Simulation summary

Q: What does HSE06 give for HfWO5 (I4mm)?
A: The calculated minimum direct band gap is 2.965 eV.

Q: What does rev-vdW-DF2 give for Re3MoTe8 (P-6m2)?
A: The ρ_calc is 9.007 g/cm^3, the average nearest-neighbor distance ⟨dNN⟩ is 2.710 Å, the cell parameter a is 3.632 Å, the lattice parameter c is 27.04 Å and the average distance from the Re site to its 6 nearest neighbors is 2.698 Å.

Q: What does MACE-MPA-0 (machine-learned potential) give for monoclinic CuMgO₂ (Cm, no. 8)?
A: The Voigt–Reuss–Hill shear modulus is 29.00 GPa and the aggregate Young's modulus Y (VRH) is 80.55 GPa.

Task: estimate the PET-OMat-S (machine-learned potential) result for W2TiVO8 (Immm) (remark: not the ground state; doubtful: it relaxed to a cell whose proportions differ from the given one's by over 8%).
Answer: lowest zone-center optical phonon frequency (negative if imaginary) 110.6 cm-1

Task: estimate the PET-OMat-S (machine-learned potential) result for tetragonal CuN₂NaV (P4̄m2, no. 115).
Answer: lowest zone-center optical phonon frequency (negative if imaginary) 93.90 cm-1

Q: What does GGA-PBEsol give for Pt3CdO6 (Cmmm) (on the lattice of Pt3ZnO6)?
A: The calculated electronic band gap is 0.33 eV.

Q: What does PBE+D3(BJ) give for an isolated sheet of Bi₃SbTe₆ (ε_biax = +3% in plane) (remark: doubtful)?
A: The IP is 4.59 eV.

Q: What does PET-OMat-S (machine-learned potential) give for CsNiFeAs2 (I-4m2)?
A: The Voigt–Reuss–Hill shear modulus is 21.60 GPa, the aggregate Young's modulus Y (VRH) is 54.74 GPa, the elastic modulus C11 is 73.38 GPa, the elastic modulus C12 is 21.04 GPa, the elastic modulus C13 is 28.58 GPa and the elastic modulus C33 is 52.20 GPa.

Q: What does GGA-PBE give for monoclinic O₅SbTa (Pm, no. 6) (+0.8% equibiaxial strain in (100))?
A: The hole eff. mass (directional harmonic avg.) is 2.054 m_0.

Q: What does GGA-PBEsol give for trigonal MgPbSeTe (P3m1, no. 156) (at a pressure of 4.5 GPa)?
A: The cell parameter a is 4.098 Å, the lattice parameter c is 8.364 Å, the ρ_calc is 5.979 g/cm^3, the average nearest-neighbor distance ⟨dNN⟩ is 2.670 Å, the minimum first-shell distance around Pb is 2.948 Å and the maximum distance from Pb to its first-shell neighbors is 3.090 Å.

Q: What does PBE+D3(BJ) give for gray antimony (Sb) (-2% equibiaxial strain in (0001))?
A: The mean magnitude of the group velocity on the Fermi surface is 6.257 10⁵ m/s, the strain energy is 7.002 meV atom⁻¹ and the average in-plane normal stress (+ tensile, − compressive) is -1.553 GPa.

Q: What does GGA-PBEsol give for an isolated sheet of HfNbSe₄?
A: The workfunction is 5.04 eV.